GaCa2Si(010) slab [Amm2, orthorhombic], 13.2 Å film by MS-B86bl → E_vac − E_F 3.25 eV
Al4Cu3AgLa2 [P-4m2, tetragonal] by HISS → DOS within ~0.4 eV of E_F 0.506 states/eV per atom